Computed values

When Ti3VSi4 (space group Pmmm) is calculated with MACE-MPA-0 (machine-learned potential) (remark: without LO-TO splitting), the highest-frequency Γ mode without LO–TO splitting is 379 cm^-1.

When Au3SbBi2 (space group P3m1, no. 156) is calculated with PET-OMAD-S (machine-learned potential) (remark: without LO-TO splitting), the highest-frequency Γ mode without LO–TO splitting is 181 cm^-1.

When BaCs2Si4 (space group Ima2, no. 46) is calculated with DFT-PBE (remark: without LO-TO splitting), the highest-frequency Γ mode without LO–TO splitting is 476 cm^-1.

We ran DFT-r2SCAN on HfSe (space group P-6m2) (on the lattice of HfS) (remark: without LO-TO splitting) and found that its highest-frequency Γ mode without LO–TO splitting is 275 cm^-1.

When CuAu-type In0.5Ga0.5As is calculated with DFT (LDA) (remark: without LO-TO splitting), the highest-frequency Γ mode without LO–TO splitting is 247 cm^-1.

We ran rVV10 on molybdenum trisulphide (space group P2_1/m, no. 11) (remark: without LO-TO splitting) and found that its highest-frequency Γ mode without LO–TO splitting is 511 cm^-1.

When ordered Ge0.2Si0.8C (space group R3m, no. 160) is calculated with GFN1-xTB (tight binding) (remark: without LO-TO splitting), the highest-frequency Γ mode without LO–TO splitting is 761 cm^-1.

When sodium yttrium fluoride (space group R-3m, no. 166) (+1.5% uniaxial strain along [0001], other dimensions held) is calculated with PET-MAD-S 1.6 (machine-learned potential) (remark: without LO-TO splitting), the highest-frequency Γ mode without LO–TO splitting is 448 cm^-1.